Calculated properties

Task: estimate the r2SCAN+rVV10 result for the band of the O-H stretch of hydrogen-bonded OH bonded to Si (2 modes per cell) at the reacting site before the step Hf-O-H* + HfCl4 → Hf-O-HfCl3* + HCl (earlier: HfCl4 binds at O-H and loses Cl as HCl, then H2O replaces the grafted group's Cl with OH, releasing HCl (three times)) on alpha-cristobalite SiO₂ (101) surface carrying 4.9 × 10¹⁴ single silanols/cm² (1.6 nm² supercell) (remark: such values missed their lab check in r2SCAN+rVV10).
Answer: harmonic wave number of the lowest-energy mode in the band 3330 cm^-1, highest harmonic frequency in the band 3359 cm^-1, harmonic wavenumber for polarization perpendicular to the surface 3355 cm^-1 and harmonic frequency for in-plane polarization 3336 cm^-1

Task: estimate the r2SCAN+rVV10 result for the band of the umbrella of CH3 bonded to C (3 modes per cell) at the reacting site after the step Si-H* + Hf(NEtMe)4 → Si-Hf(NEtMe)3* + HNEtMe on Si(111) with a full monolayer of H in on-top sites (1.2 nm² supercell) (remark: the product may have lower forms).
Answer: harmonic wave number of the lowest-energy mode in the band 1379 cm^-1 and highest harmonic frequency in the band 1384 cm^-1